[r²SCAN+rVV10] freestanding HfO2 membrane with (-111) faces and 5 cation layers, derived from the monoclinic P21/c polymorph, at -3% biaxial strain, bare (remark: this method missed its lab check): percent change in the distance between cation planes 1 and 2 with respect to the bulk (counting inward from each surface and averaging the two) = 1.4 %, percent change in the distance between cation planes 2 and 3 with respect to the bulk (counting inward from each surface and averaging the two) = 1.5 %
[r²SCAN+rVV10] free-standing Hf0.5Zr0.5O2 slab (parent phase: polar orthorhombic Pca21, orientation: (011), cation layers: 8), polar axis c, Hf and Zr in alternate planes, with 1 × (NH2⁻ added on the positive face and H⁺ added on the negative face) per 37 Å² cell (remark: not checked against measurements): expansion (+) or contraction (−) of the 1–2 cation layer spacing relative to bulk (numbering starts at the face the polarization points toward) = -22.4 %, expansion (+) or contraction (−) of the 2–3 cation layer spacing relative to bulk (numbering starts at the face the polarization points toward) = 10.6 %, expansion (+) or contraction (−) of the 3–4 cation layer spacing relative to bulk (numbering starts at the face the polarization points toward) = -3.2 %, expansion (+) or contraction (−) of the 4–5 cation layer spacing relative to bulk (numbering starts at the face the polarization points toward) = 2.6 %, expansion (+) or contraction (−) of the 5–6 cation layer spacing relative to bulk (numbering starts at the face the polarization points toward) = -2.3 %, expansion (+) or contraction (−) of the 6–7 cation layer spacing relative to bulk (numbering starts at the face the polarization points toward) = 4.6 %
[r²SCAN+rVV10] freestanding ZrO2 membrane with (011) faces and 8 cation layers, derived from the monoclinic P21/c polymorph, 2×1 cell, bare (remark: this method missed its lab check): percent change in the distance between cation planes 1 and 2 with respect to the bulk (counting inward from each surface and averaging the two) = -17.1 %, percent change in the distance between cation planes 2 and 3 with respect to the bulk (counting inward from each surface and averaging the two) = 5.9 %, percent change in the distance between cation planes 3 and 4 with respect to the bulk (counting inward from each surface and averaging the two) = -3.6 %, percent change in the distance between cation planes 4 and 5 with respect to the bulk (counting inward from each surface and averaging the two) = 1.8 %